Computed values

crystal	space group	system	theory	remark	result
GaAl3P4	P-43m	Na atom occupying an Al lattice site, an ordered alloy	r2SCAN	the spin is unsure	unpaired electrons (charge +1) 3; unpaired electrons (charge 0) 2; unpaired electrons (charge -1) 1; unpaired electrons (charge -2) 0.0; local moment on the Na atom (charge +1, in its PAW sphere) 0.02 μB; local moment on the Na atom (charge 0, in its PAW sphere) 0.02 μB
the reaction HBr* → Br* + H* on Al-terminated Al3Ti(110) precovered with 8.6 Br per nm²	-	1.4 nm² cell	rev-vdW-DF2	the layer has a lower arrangement that the search missed; the surface itself rearranges; counts from the reactant's rearranged layer; may include a further rebuilding of the surface	Br-H distance in the transition state (breaking bond) 1.59 Å; magnitude of the transition state's imaginary frequency (rigid slab) 81 cm-1; net Bader charge on the adsorbate in the transition state -0.33 e; zero-point correction to the forward barrier -0.05 eV
reaction Ru(C2H5)Cp(CO)2* → Ru(C2H5)Cp(CO)* + CO* on Ru(10-15) precovered with 11.8 H per nm²	-	1.69 nm² cell	RPBE//rev-vdW-DF2	the saddle has no imaginary mode on a rigid slab	energy of the transition state relative to the gas-phase reactant 0.89 eV
amorphous Si3N4 with 4.3 NH2 and 4.3 NH per nm²	-	F atom (in C5HF6O2, which has no bond to the surface; bonded to C; one of 6 alike) of reacted hexafluoroacetylacetone (enol) (split into C5HF6O2 (with no bond to the surface) and H (on N)), coverage 0.86 per nm²	PBEsol ΔSCF on r²SCAN+rVV10 geometries	not checked against measurements; one small patch, and a learned potential made the glass; the surface is metastable, as it has a lower form; other products may be lower	core-level F 1s binding-energy shift (relative to F bonded to C in gaseous Hhfac, a mean over 6 such atoms) -2.36 eV
the reactant complex of the gas-phase reaction Hf(CH3)2Cp2 + Si(OH)3(Si(OH)3) → Hf(Si(OH)3)(CH3)2Cp + Si(OH)3(cyclo[CHCHCHCHCH])	-	singlet; second reactant: a molecular model of an oxygen vacancy, which is an Si-Si bond; surface modeled: silica	ωB97X-D3(BJ)	-	entropy at 298 K and 1 bar relative to the separated reactants -191.5 J/(mol K); total Hirshfeld charge on the first reactant's atoms 0.00 e
nickel monoaluminide (NiAl)	Pm-3m	Ru-O complex (substitutional Ru and off-center substitutional O on two Ni sites), CsCl type structure, 108-site supercell, 4.91 Å apart, on lattice sites 4.05 Å apart, sharing no host neighbours, O beside 4 Al and 1 Ni	r2SCAN	-	shortest O-Al distance 1.98 Å; displacement of O off the lattice site 1.16 Å
amorphous indium zinc oxide with an atomic In:Zn ratio of 1:1	-	O atom (bonded to 2 In and 2 Zn at 1.96 to 2.28 Å), defect-free, quenched sample 7	r2SCAN	such values missed their lab check; a learned potential made the glass	quadrupole coupling C_Q of ¹⁷O 1.62 MHz; field-gradient asymmetry η 0.61
an extra Cl atom in amorphous TiSi	-	in one cell, at the most stable site, with nearby atoms Ti 2.40, Ti 2.43, Ti 2.44, Ti 2.51, Ti 2.70 Å away, without zero-point energy	PBEsol on rescaled r²SCAN geometries	not checked against measurements; a site's energy may be too low, if the glass itself settled; a most stable site has a host atom moved to another place, and a lower one may have been missed; a learned potential made the glass	solution energy at the most stable site (per atom, from Cl2 gas) -0.55 eV
zinc blende indium monophosphide	-	Cd atom occupying an In lattice site next to an O atom occupying a P lattice site, in its lowest form at each charge	DD-r²SCAN	-	lowest principal value of the elastic dipole (positive if it expands the crystal) (charge 0) -8.4 eV; middle principal value of the elastic dipole (positive if it expands the crystal) (charge 0) -8.4 eV; highest principal value of the elastic dipole (positive if it expands the crystal) (charge 0) -3.6 eV
Al(C2H5)3 on Al/Sc-terminated Al3Sc(111) with 5.2 preadsorbed C2H5 per nm²	-	1.16 nm² cell	RPBE//rev-vdW-DF2	the same calculation in rev-vdW-DF2 missed its lab check on clean surfaces; it binds differently on the clean surface	change in adsorption energy from the clean surface (positive if weaker) 0.40 eV
bare tetragonal SrTiO3(001), SrO-ended	-	ordered monolayer of the carboxylic acid C9H18O2 (R-COOH → RCOO* + H*, R = octyl, H* on a surface anion), 4.95 molecules per nm², 3 per cell	rev-vdW-DF2	not checked against measurements	reaction energy per molecule (from the uncoated surface and the gas, negative if favourable) -2.55 eV; reaction energy per area (from the uncoated surface and the gas, negative if favourable) -12.6 eV/nm²
hydroxylated α-quartz SiO2(0001) (9.7 geminal OH/nm²)	-	Si atom (bonded to 2 H, and to O of the surface) of intact adsorbed SiH2, coverage 0.70 per nm²	HSE06 ΔSCF on r²SCAN+rVV10 geometries	its lab check passed, but had no case like this	core-level Si 2p3/2 binding energy (from the vacuum level of the adsorbate-free surface, calibrated to one measured line) 105.75 eV; core-level Si 2p3/2 binding-energy shift (relative to the substrate's own line) -2.99 eV
bare (111)-oriented copper surface	-	surface Cu atom (bonded to 9 Cu, and to Cl of the adsorbate; level with the adsorbate-free surface's top heavy atom; one of 8 alike) beside the adsorbed product of the step MoCl4* → MoCl3* + Cl* (earlier: MoCl5 dissociates at its bond to Cl), coverage 1.14 per nm²	PBEsol ΔSCF on r²SCAN+rVV10 geometries	its lab check passed, but had no case like this; the product may have lower forms	core-level Cu 2p3/2 binding energy (from the Fermi level, calibrated to one measured line) 932.62 eV; core-level Cu 2p3/2 binding-energy shift (relative to the substrate's own line) -0.19 eV
amorphous InGaZnO_x (In/Ga/Zn molar ratio 4/2/3)	-	Zn atom (bonded to 4 O; 3.40 Å from the defect) at an O vacancy holding two H (charge 0; as two H on metals; the missing O was bonded to 1 In, 1 Ga and 2 Zn; nearest metals Ga at 1.6 Å, Zn at 1.9 Å, In at 2.5 Å, Zn at 2.7 Å and Zn at 3.4 Å)	r2SCAN	not checked against measurements; a learned potential made the glass; with the core hole its sign may differ	initial-state Zn 1s binding-energy shift (relative to its element's mean in the defect-free film) -0.25 eV; initial-state Zn 1s binding-energy shift (relative to the same atom without the defect) -0.01 eV
gaseous Sn(NMe2)3	-	name: tris(dimethylamido)tin	G0W0@ωB97X-D3(BJ)//ωB97X-D3(BJ)	not checked against measurements	binding energy of occupied level 1 (counted from the highest, with levels of like energy grouped) 7.0 eV; binding energy of occupied level 2 (counted from the highest, with levels of like energy grouped) 7.8 eV; binding energy of occupied level 3 (counted from the highest, with levels of like energy grouped) 8.3 eV; binding energy of occupied level 4 (counted from the highest, with levels of like energy grouped) 8.7 eV; binding energy of occupied level 5 (counted from the highest, with levels of like energy grouped) 9.5 eV; binding energy of occupied level 6 (counted from the highest, with levels of like energy grouped) 11.0 eV
clean Mo(110) surface after addition of 10.7 H/nm²	-	recoil ejection of Mo from the surface, kick along the outward normal to the Mo atom, which has 10 Mo-Mo and 3 Mo-H bonds to the surface and lies 1.06 Å below the highest atom, 0.84 nm² cell at 0 K, one trajectory after a recoil of 8.651 eV	r²SCAN molecular dynamics	-	force pulling the Mo back (at 134.95 fs) 0.94 eV/Å; force pulling the Mo back (at 176.72 fs) 0.51 eV/Å; force pulling the Mo back (at 229.45 fs) 0.22 eV/Å